Task: estimate the r²SCAN result for tetragonal Cu$_3$GaS$_4$ [I$\bar{4}$2m].
Answer: elastic shear modulus 27 GPa and modulus of elasticity 72 GPa

Q: What does r²SCAN give for ErZnGe [P63/mmc]?
A: The density is 8.67 g/cm³, the formation energy with respect to competing phases is -60 meV per atom and the DOS at the Fermi level is 0.14 per eV per atom.

Task: estimate the r2SCAN+rVV10 result for a neutral vacant cadmium site in tetragonal ordered Cd$_{0.2}$Zn$_{0.8}$Se [I$\bar{4}$].
Answer: ΔM$_{tot}$ per vacancy 0.00 Bohr magnetons

Task: estimate the r²SCAN result for a (010)-oriented surface of orthorhombic CaPt [Cmcm].
Answer: surface energy σ 0.7 J/m²

Task: estimate the r²SCAN result for a (221)-oriented surface of monoclinic Y$_8$C$_3$O$_2$ [C2/m].
Answer: surface energy σ 1.0 J/m²

Q: What does r2SCAN+rVV10 give for a (10$\bar{1}$0)-oriented surface of trigonal AgC$_2$N$_3$ [P3$_1$21]?
A: The ionisation energy is 6.5 eV.

Task: estimate the r2SCAN+rVV10 result for tetragonal ordered Mg$_{0.2}$Zn$_{0.8}$S [I$\bar{4}$].
Answer: net spin moment 0.0 μB per atom

Task: estimate the r2SCAN+rVV10 result for a (110)-oriented surface of antiperovskite Ca$_3$SnO.
Answer: surface energy σ 1.1 J/m²

Task: estimate the r2SCAN+rVV10 result for a neutral vacant cadmium site in orthorhombic Cd$_2$ZnS$_3$ [Cmc2$_1$] (in the cadmium-rich limit).
Answer: defect formation enthalpy ΔH$_f$ 4.4 eV

Q: What does r²SCAN give for orthorhombic Pr$_3$NiSn$_2$ [Pnma]?
A: The density is 6.95 g/cm³, the formation energy with respect to competing phases is 17 meV per atom and the DOS at the Fermi level is 0.43 per eV per atom.

Q: What does r²SCAN give for monoclinic Cu$_2$Ta$_4$O$_{11}$ [C2/c]?
A: The B$_0$ is 195 GPa.

Q: What does r²SCAN give for tetragonal SrMg$_4$Ag$_2$ [P4$_2$/mnm]?
A: The density is 4.01 g/cm³, the formation energy with respect to competing phases is -16 meV per atom, the crystal binding energy relative to isolated atoms is 2.26 eV per atom and the DOS at the Fermi level is 0.40 per eV per atom.